Calculations on Ba3Y [Pmm2] with DFT-PBEsol yield a bulk resistivity at room temperature of 103.2 micro-ohm cm.

With DFT (r2SCAN), we obtain for IrCoSi2 [Pmn21] (remark: doubtful) a bulk resistivity at room temperature of 135.4 micro-ohm cm.

With DFT-PBEsol, we obtain for tetragonal Al3Ru4Mo [P4/mmm] a bulk resistivity at room temperature of 13.3 micro-ohm cm.

With DFT-PBEsol, we obtain for orthorhombic Co2MoB4 [Immm] a bulk resistivity at room temperature of 10.6 micro-ohm cm.